First-principles data

When Li2AgBi in Pm-3m is calculated with DFT (LDA) (remark: doubtful), the density of states within about 0.4 eV of the Fermi level is 0.340 states/eV per atom and the energy relative to the Fm-3m order is 77.97 meV/atom.
When Ti2Ni in Fd-3m (-1.2% uniaxial deformation along [001]) is calculated with DFT-PBEsol, the density of states within about 0.4 eV of the Fermi level is 1.461 states/eV per atom, the energy relative to the unstrained cell is 0.808 meV/atom and the uniaxial stress, positive in tension is -1.335 GPa.
When Li3Co4O4F3 in I4/mmm (biaxially strained by +2% in the (001) plane) is calculated with DFT-PBE, the density of states within about 0.4 eV of the Fermi level is 0.683 states/eV per atom, the spin polarisation near the Fermi level is -80.24 %, the largest spin moment on one atom is 2.603 μB, the energy relative to the unstrained cell is 3.514 meV/atom and the mean in-plane stress, positive in tension is 3.396 GPa.
We ran DFT-PBEsol on LiAlFe4Se8 in F-43m (using the LiAlCo4Se8 cell parameters) and found that its density of states within about 0.4 eV of the Fermi level is 0.792 states/eV per atom, its spin polarisation near the Fermi level is -62.17 % and its largest spin moment on one atom is 0.940 μB.
When Ta5N6 in P63/mcm is calculated with DFT (LDA) (remark: doubtful), the density of states within about 0.4 eV of the Fermi level is 0.281 states/eV per atom.
When Hf5NbN6 in C2/m (biaxially strained by +0.75% in the (001) plane) is calculated with DFT (LDA), the density of states within about 0.4 eV of the Fermi level is 0.300 states/eV per atom.
We ran DFT-PBE on MgCo6Ge6 in P6/mmm and found that its density of states within about 0.4 eV of the Fermi level is 0.601 states/eV per atom.
When Co4Hf4Si7 in I4/mmm is calculated with DFT-r2SCAN, the density of states within about 0.4 eV of the Fermi level is 0.400 states/eV per atom.
When Pd2TeSeS2 in P21 is calculated with DFT-PBE, the density of states within about 0.4 eV of the Fermi level is 0.187 states/eV per atom.
We ran DFT-PBE on SnPbSi in P3m1 (on the lattice of SnGeSi) and found that its density of states within about 0.4 eV of the Fermi level is 0.353 states/eV per atom.
We ran DFT-PBEsol on Hf3Nb4C3N4 in Cm (+1% uniaxial deformation along [010]) and found that its density of states within about 0.4 eV of the Fermi level is 0.334 states/eV per atom, its energy relative to the unstrained cell is 1.406 meV/atom and its uniaxial stress, positive in tension is 4.250 GPa.
We ran DFT (LDA) on Co4NiSi10 in C2/m and found that its density of states within about 0.4 eV of the Fermi level is 0.290 states/eV per atom.
We ran DFT-PBE on MnCoGa2 in I4/mmm and found that its density of states within about 0.4 eV of the Fermi level is 0.678 states/eV per atom and its largest spin moment on one atom is 2.643 μB.
When Ta2NbC3 in P-6m2 (-3% strain along [0001], no Poisson relaxation) is calculated with DFT-r2SCAN, the density of states within about 0.4 eV of the Fermi level is 0.391 states/eV per atom.
We ran DFT-PBEsol on TiVC2 in P4/mmm and found that its density of states within about 0.4 eV of the Fermi level is 0.431 states/eV per atom.
We ran DFT-PBEsol on NaLiSn4O6 in P-3m1 (using the NaLiTi4O6 cell parameters) (remark: doubtful) and found that its density of states within about 0.4 eV of the Fermi level is 0.279 states/eV per atom.
When RhCo in P-3m1 is calculated with PW91, the density of states within about 0.4 eV of the Fermi level is 1.288 states/eV per atom and the largest spin moment on one atom is 1.730 μB.
When ordered NbAs0.5P0.5 in Cm (+1.6% uniaxial deformation along [100]) is calculated with DFT-r2SCAN, the density of states within about 0.4 eV of the Fermi level is 0.252 states/eV per atom.
We ran DFT-r2SCAN on Au2CuSn3 in P63/mmc (-2.25% biaxial strain in the (0001) plane) and found that its density of states within about 0.4 eV of the Fermi level is 0.326 states/eV per atom, its energy relative to the unstrained cell is 11.78 meV/atom and its mean in-plane stress, positive in tension is -3.755 GPa.
We ran DFT-r2SCAN on ZrTiSiGe in Pm (-0.8% uniaxial deformation along [010]) and found that its density of states within about 0.4 eV of the Fermi level is 0.370 states/eV per atom.
When TaNb3Se8 in P2/m (+1.5% biaxial strain in the (100) plane) is calculated with DFT-r2SCAN, the density of states within about 0.4 eV of the Fermi level is 0.629 states/eV per atom, the energy relative to the unstrained cell is 4.558 meV/atom and the mean in-plane stress, positive in tension is 2.175 GPa.
We ran WC on MgMn4O8 in R-3m and found that its density of states within about 0.4 eV of the Fermi level is 0.377 states/eV per atom, its spin polarisation near the Fermi level is -90.23 % and its largest spin moment on one atom is 2.386 μB.
We ran PW91 on ZrVSe4 in Pc and found that its density of states within about 0.4 eV of the Fermi level is 0.360 states/eV per atom, its spin polarisation near the Fermi level is 71.72 % and its largest spin moment on one atom is 1.253 μB.
When NbPtSi2 in P4/mmm is calculated with DFT-PBE, the density of states within about 0.4 eV of the Fermi level is 0.527 states/eV per atom.